{"compound": "rhombohedral InSbTe2", "space_group": "R-3m, #166", "method": "r2SCAN+rVV10", "frequency increase Δω of the highest Raman mode on a linear contraction of 1% [cm-1]": 4.27}